First-principles data

| Formula | Symmetry | Method | Electronic DOS in a window of about ±0.2 eV centered on the Fermi energy [states/eV per atom] | Average Fermi velocity [10⁵ m/s] |
|---|---|---|---|---|
| intermetallic AlPd3 | Pm-3m, #221 | LAK | 0.750 | 3.665 |